Simulation summary

1. a-InGaZnO₄ obtained at a quenching rate of 3 K ps⁻¹, O atom (bonded to 3 In and 1 Zn at 1.95 to 2.21 Å), pristine, quenched model 5: r²SCAN with semicore states (remark: such values missed their lab check; a learned potential made the glass) ¹⁷O quadrupolar coupling constant C_Q -1.84 MHz